Computed values

Compound & Space group & Theory & Formation energy [eV/atom] \\
\hline
Pa$_3$CeO$_8$ & R$\bar{3}$m & DFT-r2SCAN & -3.90 \\
NpPaTl$_2$Se$_4$ & P2/m & r²SCAN+rVV10 & -1.24 \\
Au$_5$Sr & F$\bar{4}$3m & DFT-r2SCAN & -0.45 \\
Ga$_4$FeY & P2$_1$/m & DFT-r2SCAN & -0.37 \\
SnNb$_5$Ge$_2$ & I4/mcm & DFT-r2SCAN & -0.44 \\
RuAgLi$_2$F$_8$ & Cmmm & DFT-r2SCAN & -2.25 \\
PuHoRb$_2$Te$_4$ & P2/m & r²SCAN+rVV10 & -1.55 \\
YZrPd2 & Amm2 & DFT-r2SCAN & -0.76 \\
Co$_2$ZnF$_6$ & P$\bar{3}$1m & r²SCAN+U & -2.41 \\
PaRb$_3$Ge$_2$Se$_6$ & C2/m & r²SCAN+rVV10 & -1.12 \\
Ir$_2$BaGeAs & I4mm & DFT-r2SCAN & -0.74 \\
monoclinic HgK2O4Ti & C2 & DFT-r2SCAN & -2.04 \\
Ga$_2$Pd$_3$S$_2$ & R$\bar{3}$m & DFT-r2SCAN & -0.41 \\
ScY$_2$Ge$_2$ & P4/mbm & DFT-r2SCAN & -0.93 \\
AlAu$_5$Mn & P4/mmm & DFT-r2SCAN & -0.25 \\
tetragonal CeCrHN2 & P4/mmm & DFT-r2SCAN & -1.06 \\